r²SCAN+rVV10 predicts that the band of the Si-O stretch of OH bonded to Si (mixed with the motion of the slab's own bonds; 2 modes per cell) at the reacting site before the step O-HfCl3* + tBuOH → O-HfCl2(OtBu)* + HCl (earlier: HfCl4 binds at O-H and loses Cl as HCl) on α-cristobalite SiO2(101) with 4.9 single silanols per nm² (1.6 nm² cell) has a mean length of the stretching bonds of 1.615 Å, a Cartesian force constant between the bond's two atoms (along the bond) of 28.7 eV/Å² and a share of the named motion in the band of 70 %.